First-principles data

Within rMS-RPBEl, tetragonal CoRuNi4Zn2C2 (I4/mmm, tetragonal) is found to have a cell volume per atom of 10.8 Å3/atom. monoclinic K3RhClF5 (Cm, monoclinic) was studied in PBEsol, where its cell volume per atom equals 21.5 Å3/atom. Zn7S5SeTe (R3m) (+1% uniaxial strain along [0001]) was studied in HSE06, where its cell volume per atom equals 21.7 Å3/atom. Ge3SiC2 (Cm) (at 2.5 GPa) was studied in PBEsol, where its cell volume per atom equals 14.4 Å3/atom. monoclinic ordered Cd0.6Zn0.4S0.2Te0.8 (Cm, monoclinic) (3 GPa) was studied in PET-OMat-S (machine-learned potential), where its cell volume per atom equals 29.3 Å3/atom. rhombohedral BaAl2PbO6 (R-3, rhombohedral) was studied in SevenNet-0 (machine-learned potential), where its cell volume per atom equals 15.3 Å3/atom. Within MEAM (force field), tetragonal Mn3CoNi12 (P4/mmm, tetragonal) is found to have a cell volume per atom of 11.2 Å3/atom. tetragonal HfPd8 (I4/mmm, tetragonal) (ε_[001] = +3%, uniaxial) was studied in GFN1-xTB (tight binding), where its cell volume per atom equals 16.8 Å3/atom.